Within r2SCAN, Pt4NiAlCo4 (Cmmm) is found to have a mean Co–neighbor distance (14 nearest neighbors) of 2.801 Å. Pt4NiAl4Co (Amm2) was studied in r2SCAN, where its mean Co–neighbor distance (14 nearest neighbors) equals 2.817 Å. Cr9CoIr2 (Immm) was studied in PBEsol, where its mean Co–neighbor distance (14 nearest neighbors) equals 2.618 Å.